{"formula": "Nb₃S₅Sc", "sg": "P3m1", "xc": "DFT (r2SCAN)", "least plasma energy over polarisations [eV]": 0.43, "share of sunlight that a flat surface absorbs [%]": 48, "transmittance of daylight through a film 200 nm thick [%]": 0.0, "reflectance at 633 nm [%]": 46, "plasmonic quality −ε1/ε2 at 633 nm": 0.00, "contrast of the reflectance between polarisations at 633 nm [points]": 6}
{"formula": "BaCuLaS₃", "sg": "P2₁/m", "xc": "hybrid DFT (HSE06)", "calculated least direct gap [eV]": 1.76}